Computed values

rev-vdW-DF2 gives the band of the Si-H stretch of SiH bonded to B, two Si and Sn (one mode per cell) at the reacting site after the step BH3(g) → BH2* + H* (at the two atoms of one dimer (bare Si and bare Sn)) on clean Si(001)-2×1 (2.4 nm² cell) (remark: the product may have lower forms) a harmonic wavenumber of 1990 cm^-1.
r2SCAN+rVV10 gives a single Ti adatom on a free-standing WS2 (2H) monolayer at 2% biaxial compression (remark: such values missed their lab check) a (+1/+2) CTL above the VBM of -0.12 eV, a (+1/+2) CTL below the CBM of 2.23 eV and an absolute (+2/+1) transition level (vacuum level = 0) of -5.99 eV.
r2SCAN gives V_O–Si_La in hexagonal lanthana (charge +2, at a 6-fold site of O, C1 but nearly Cs symmetry, local vibrational mode: the highest of 4) (remark: its lab check passed, but had no case like this) a harmonic wavenumber of 856 cm^-1 and a harmonic wavenumber for ²⁸Si → ³⁰Si isotopic substitution at the Si atom of the defect of 842 cm^-1.
HSEsol predicts that As on Si's site next to Ga on Si's site in alpha-quartz SiO2 [P3221] (in its lowest form at each charge) (remark: the supercell may bias an open shell's anisotropy; not checked against measurements) has a lowest principal value of the defect elastic dipole, q = +1, Fermi energy at the valence-band maximum (expansion positive) of -3.7 eV, a P2 (principal elastic dipole components ordered P1 ≤ P2 ≤ P3, positive = expansive), q = +1, EF = E_VBM of 0.7 eV and a largest elastic dipole eigenvalue at charge +1, Fermi energy at the valence-band maximum (positive if the lattice expands) of 3.5 eV.
PBE0-D3(BJ)//ωB97X-D3(BJ) gives gaseous SbCl2(NEt2) (name: dichloro(diethylamido)antimony) (remark: not checked against measurements) a VIE of 8.34 eV, an adiabatic electron affinity Eea of 1.48 eV and a vertical detachment energy (VDE) of the anion of 2.95 eV.
rev-vdW-DF2 gives gaseous SnC2H6S, the monomer of Sn3(Me)6S3 (from the P21/c structure with 8 formula units per primitive unit cell) a lowest harmonic vibrational frequency of 49 cm^-1.
rev-vdW-DF2 predicts that the dissociation of adsorbed CH3CH2I into adsorbed CH2CH2I and H on C2H5-precovered Ru(0001) (4.9 C2H5 per nm²) (surface cell area 1.02 nm²) (remark: this method missed its lab check on clean surfaces' barriers; the layer has a lower arrangement that the search missed; the barrier may be too high, as the path starts above the reactants' lowest state; the search may have missed a lower arrangement of the layer; any barrier to entering the layer is left out) has an energy of the activated complex relative to the reactant in the gas phase of 0.27 eV.
harmonic transition-state theory on r2SCAN+rVV10//rev-vdW-DF2 predicts that adsorbed H2O → adsorbed OH + adsorbed H on Rh(111) bearing 2.5 Me-amd ligands per nm² (1.57 nm² cell, Me-amd: N,N'-dimethylacetamidinate) (remark: the same calculation in rev-vdW-DF2 missed its lab check on clean surfaces' barriers; the slab's lower magnetic state isn't used) has a log₁₀ of the forward rate constant kf (s⁻¹) at 200 °C of 4.2, a log₁₀ of the forward rate constant kf (s⁻¹) at 300 °C of 5.3, a log₁₀ of the forward rate constant kf (s⁻¹) at 400 °C of 6.2 and a 300 °C reverse rate constant per site at unit coverages, log10(k/s⁻¹) of 5.0.
BEEF-vdW on rescaled rev-vdW-DF2 geometries gives Sc in place of one Al atom 5.3 Å below the Al-terminated Al3Ta(110) surface (remark: the same calculation in rev-vdW-DF2 missed its lab check on pure metals) a Sc_Al defect formation energy with chemical potentials from solid Sc and solid Al of 1.04 eV.
r2SCAN gives an O atom (of a hydroxyl; neighbours Zn at 1.94 Å (which has 5 O), Zn at 1.97 Å (5 O); H at 0.966 Å; 0.97 Å from the defect) at interstitial H (charge -1; as a hydroxyl; nearest metals Zn at 2.3 Å, Zn at 2.4 Å, Ga at 2.7 Å, Zn at 2.9 Å and Ga at 3.0 Å) in amorphous indium gallium zinc oxide with an atomic ratio of In:Ga:Zn = 2:1:3 (remark: not checked against measurements; a learned potential made the glass; it may ionize in a larger cell; metals trap two of the electrons, and in HSE06 such forms are almost never as stable as charge +1; without the cell's charged background, about 0.2 eV higher per unit of positive charge; with the core hole its sign may differ) an initial-state oxygen 1s core-electron binding energy minus its mean value in the film without defects of -0.18 eV and an initial-state O 1s core-level binding energy shift relative to the same atom in the defect-free structure of -0.34 eV.
r2SCAN predicts that layered hexagonal (held flat) AlN with Zn on 8.33% of the cation sites and Zr on 8.33% of the cation sites (clamped to the wurtzite phase's (0001) plane at +2% biaxial strain, one quasi-random Al40Zn4Zr4N48 cell) (remark: not checked against measurements) has a relative energy (wurtzite film = 0) of 236.6 meV per formula unit.
HSE06 on r2SCAN geometries gives an In atom (neighbours O at 2.07, 2.12, 2.17, 2.18 and 2.20 Å; nearest metal In at 3.29 Å; 6.44 Å from the defect) at an O vacancy holding one H (charge 0; as H on metal; the missing O was bonded to 2 In and 1 Zn; nearest metals In at 2.0 Å, Zn at 2.1 Å, In at 2.6 Å, Ga at 3.2 Å and Ga at 3.3 Å) in a-InGaZnO4 obtained at a quenching rate of 270 K ps⁻¹ (remark: not checked against measurements; a learned potential made the glass; it may ionize in a larger cell; this method's Ga and In couplings were 30 to 70% too small in two measured radicals; the isotropic part lacks core polarization; this form is never the stable one in HSE06) a ¹¹⁵In isotropic hyperfine coupling constant of 246 MHz, a principal value of A(¹¹⁵In) with the smallest magnitude of 243 MHz, a second-strongest principal hyperfine coupling to the indium-115 nucleus of 243 MHz and a ¹¹⁵In A-tensor principal value (largest by absolute value) of 252 MHz.
HSE06 on r2SCAN+rVV10 geometries predicts that Zr in place of Hf at the 180° domain wall on (110) in polar orthorhombic (Pca21) HfO2 (with the tetragonal pattern reversed and the polar layers in register, charge 0, defect at (0, 0, 0) of the non-polar parent's cell, one defect per 73 Å² of wall) (remark: not checked against measurements) has an E_bind (defect–wall, positive when attractive) of -0.002 eV and an absolute difference in defect energy between the two domains of 0.002 eV.
r2SCAN gives interstitial Cu at the Ga core of the Frank partial of vacancy type in GaAs [F-43m] (Burgers vector 1/3⟨111⟩, line along ⟨110⟩, fault plane (111), lowest core structure found, one defect per 16.0 Å of line) (remark: not checked against measurements; includes the potential of a charged line, which depends on the cell) a core-site defect level (+1/-1) above bulk Ev of 0.62 eV.
r2SCAN predicts that an O atom (bonded to 1 In and 3 Zn; to 3 Zn without the defect; 2.45 Å from the defect) at interstitial H (charge -1; as H on metal; nearest metals Zn at 1.6 Å, Zn at 1.7 Å, Zn at 2.8 Å, Zn at 3.1 Å and Zn at 3.2 Å) in amorphous InZnO_x (In/Zn = 1/3) (remark: not checked against measurements; a learned potential made the glass; usually not the lowest form at this charge; includes a lasting rearrangement of the glass; without the cell's charged background, about 0.2 eV higher per unit of positive charge; with the core hole its sign may differ) has an initial-state oxygen 1s core-electron binding energy minus its mean value in the film without defects of -0.36 eV and an initial-state O 1s core-level binding energy shift relative to the same atom in the defect-free structure of -0.11 eV.
r2SCAN gives an O atom (bonded to 2 In and 1 Ga; 3.32 Å from the defect) at an O vacancy holding one H (charge +1; as H on metal; the missing O was bonded to 1 In and 2 Ga; nearest metals Ga at 1.6 Å, In at 2.1 Å, Ga at 2.1 Å, In at 3.5 Å and Ga at 3.7 Å) in amorphous InGaO_x (In/Ga = 1/1) (remark: such values missed their lab check; a learned potential made the glass) a ¹⁷O NMR quadrupolar coupling parameter C_Q of 5.11 MHz and an EFG tensor asymmetry of 0.04.